Simulation summary

crystal & symmetry & case & theory & remark & result \\
\hline
Ga$_3$N$_2$P(100) slab & #44 & film thickness 8.5 Å & PBEsol & - & surface energy σ 1.06 J m-2 \\
ytterbium monoarsenide (YbAs) & #225 & Y replacing Yb (YYb), 1 out of 16 & r2SCAN & doubtful & lattice parameter a 5.778 Å; average bond length at the dopant site (6 nearest neighbors) 2.899 Å \\
YNb$_2$B$_6$(10$\bar{1}$0) slab & #191 & film thickness 9.4 Å & HSE06 & doubtful: it includes the strain energy of another functional's geometry & surface energy σ 3.96 J m-2 \\
Ca$_2$Ag$_3$In$_2$(001) slab & #12 & film thickness 13.1 Å & r2SCAN & - & average nearest-neighbor distance ⟨d$_{NN}$⟩ 2.913 Å; film thickness measured between the outermost atomic centers 12.05 Å; shortest nearest-neighbor distance 2.763 Å \\